r2SCAN run on hexagonal close-packed yttrium finished: N(E) within ~0.2 eV of EF = 1.841 states/eV per atom, Fermi velocity averaged over the Fermi surface = 2.935 10⁵ m/s, ħω_p (directional average) = 3.928 eV, Drude ħω_p (ab-plane component) = 3.229 eV, Drude plasma energy ħω_p along the c axis = 5.043 eV, product of resistivity and electron mean free path, averaged over directions = 10.75 10⁻¹⁶ Ω m²
PBEsol run on Co-Ag-Al compound CoAgAl3 (P3m1), on the lattice of CoCuAl3 finished: N(E) within ~0.2 eV of EF = 0.243 states/eV per atom, ħω_p (directional average) = 4.856 eV, Drude ħω_p (ab-plane component) = 5.277 eV, Drude plasma energy ħω_p along the c axis = 3.878 eV, product of resistivity and electron mean free path, averaged over directions = 15.39 10⁻¹⁶ Ω m², product of resistivity and electron mean free path in the ab plane = 12.96 10⁻¹⁶ Ω m²
PBEsol run on ZrSi2 (Fddd) finished: N(E) within ~0.2 eV of EF = 0.329 states/eV per atom, ħω_p (directional average) = 5.399 eV, product of resistivity and electron mean free path, averaged over directions = 12.89 10⁻¹⁶ Ω m²
r2SCAN run on C54 TiSi2 (Fddd) finished: N(E) within ~0.2 eV of EF = 0.340 states/eV per atom
r2SCAN run on Rh-Ir-Al compound RhIrAl2 (P4/mmm), on the lattice of RhNiAl2 finished: N(E) within ~0.2 eV of EF = 0.225 states/eV per atom, Fermi velocity averaged over the Fermi surface = 4.856 10⁵ m/s
PBEsol run on YOs2Si2 (I4/mmm) finished: N(E) within ~0.2 eV of EF = 0.569 states/eV per atom, ħω_p (directional average) = 4.976 eV, Drude ħω_p (ab-plane component) = 4.546 eV, Drude plasma energy ħω_p along the c axis = 5.738 eV, product of resistivity and electron mean free path, averaged over directions = 11.15 10⁻¹⁶ Ω m², product of resistivity and electron mean free path in the ab plane = 12.97 10⁻¹⁶ Ω m²
r2SCAN run on Sr-Pd compound SrPd5 (P6/mmm) finished: N(E) within ~0.2 eV of EF = 0.874 states/eV per atom, ħω_p (directional average) = 4.630 eV, Drude ħω_p (ab-plane component) = 4.202 eV, Drude plasma energy ħω_p along the c axis = 5.385 eV, product of resistivity and electron mean free path, averaged over directions = 10.39 10⁻¹⁶ Ω m², product of resistivity and electron mean free path in the ab plane = 13.41 10⁻¹⁶ Ω m²
PBEsol run on alpha-elemental tin (Fd-3m), -2.4% uniaxial strain along [110], other dimensions held finished: N(E) within ~0.2 eV of EF = 0.062 states/eV per atom, ΔE vs. the undeformed cell = 4.892 meV/atom, σ (uniaxial, tension positive) = -1.808 GPa
PBEsol+SOC run on D022 niobium trialuminide finished: N(E) within ~0.2 eV of EF = 0.161 states/eV per atom, Fermi velocity averaged over the Fermi surface = 2.860 10⁵ m/s
RPBE run on Ba-Al-Ga compound BaAlGa (P-6m2) finished: N(E) within ~0.2 eV of EF = 0.674 states/eV per atom, Fermi velocity averaged over the Fermi surface = 2.889 10⁵ m/s
PBEsol run on RuIrGeV (P4mm) finished: N(E) within ~0.2 eV of EF = 0.840 states/eV per atom, Fermi velocity averaged over the Fermi surface = 3.817 10⁵ m/s, arithmetic mean of the Voigt and Reuss shear moduli = 86.41 GPa, Young's modulus E in the Hill approximation = 233.3 GPa, second-order elastic constant C11 = 444.8 GPa, second-order elastic constant C12 = 126.5 GPa
PBEsol run on Na2PdH2 (sodium palladium hydride) (I4/mmm) finished: N(E) within ~0.2 eV of EF = 0.086 states/eV per atom, ħω_p (directional average) = 2.507 eV, Drude ħω_p (ab-plane component) = 3.023 eV, Drude plasma energy ħω_p along the c axis = 0.755 eV, product of resistivity and electron mean free path, averaged over directions = 51.34 10⁻¹⁶ Ω m², product of resistivity and electron mean free path in the ab plane = 35.30 10⁻¹⁶ Ω m²
r2SCAN run on Ag (metallic silver), +1.5% biaxial strain in the (001) plane finished: N(E) within ~0.2 eV of EF = 0.259 states/eV per atom, Fermi velocity averaged over the Fermi surface = 14.65 10⁵ m/s, ħω_p (directional average) = 9.314 eV, Drude ħω_p (ab-plane component) = 9.320 eV, Drude plasma energy ħω_p along the c axis = 9.303 eV, product of resistivity and electron mean free path, averaged over directions = 8.512 10⁻¹⁶ Ω m² [lab value: unstrained Ag (Fm-3m): plasma energy = 9.01 eV, plasma energy = 9.2 eV (optical constants), plasma energy = 9.2 eV (Drude fit with constant interband permittivity)]
LDA run on Li-Ir-Al compound LiIrAl2 (Fm-3m) finished: N(E) within ~0.2 eV of EF = 0.382 states/eV per atom, Fermi velocity averaged over the Fermi surface = 7.871 10⁵ m/s
PBE run on CaPd2Si2 (calcium palladium silicide) (I4/mmm), on the lattice of CaNi2Si2 finished: N(E) within ~0.2 eV of EF = 0.527 states/eV per atom
r2SCAN run on ordered Hf0.5Zr0.5C (P4/mmm) finished: N(E) within ~0.2 eV of EF = 0.120 states/eV per atom, ħω_p (directional average) = 3.297 eV, Drude ħω_p (ab-plane component) = 3.266 eV, Drude plasma energy ħω_p along the c axis = 3.359 eV, product of resistivity and electron mean free path, averaged over directions = 31.68 10⁻¹⁶ Ω m², product of resistivity and electron mean free path in the ab plane = 32.95 10⁻¹⁶ Ω m²
vdW-DF-cx run on TaWN (P3m1) finished: N(E) within ~0.2 eV of EF = 0.582 states/eV per atom, Fermi velocity averaged over the Fermi surface = 6.292 10⁵ m/s
PBEsol run on B1 lanthanum monophosphide, at 8 GPa (remark: doubtful) finished: N(E) within ~0.2 eV of EF = 0.140 states/eV per atom
PBEsol run on B2 ZrRu finished: N(E) within ~0.2 eV of EF = 0.307 states/eV per atom, Fermi velocity averaged over the Fermi surface = 6.941 10⁵ m/s, arithmetic mean of the Voigt and Reuss shear moduli = 85.22 GPa, Young's modulus E in the Hill approximation = 223.8 GPa, second-order elastic constant C11 = 357.2 GPa, second-order elastic constant C12 = 120.6 GPa
PBE run on Ga3N2As (P3m1) finished: N(E) within ~0.2 eV of EF = 0.127 states/eV per atom
r2SCAN run on Ti-Al compound TiAl2 (Fm-3m) finished: N(E) within ~0.2 eV of EF = 0.614 states/eV per atom, Fermi velocity averaged over the Fermi surface = 4.526 10⁵ m/s
revPBE run on B2 TiRu (Pm-3m) finished: N(E) within ~0.2 eV of EF = 0.268 states/eV per atom, Fermi velocity averaged over the Fermi surface = 6.622 10⁵ m/s, ħω_p (directional average) = 4.951 eV, product of resistivity and electron mean free path, averaged over directions = 14.57 10⁻¹⁶ Ω m²
LAK run on LaNi2P2 (I4/mmm) finished: N(E) within ~0.2 eV of EF = 0.352 states/eV per atom
PBEsol+SOC run on Ir (iridium), +1.2% uniaxial strain along [001] finished: N(E) within ~0.2 eV of EF = 0.922 states/eV per atom, Fermi velocity averaged over the Fermi surface = 7.307 10⁵ m/s, ΔE vs. the undeformed cell = 2.940 meV/atom, σ (uniaxial, tension positive) = 5.681 GPa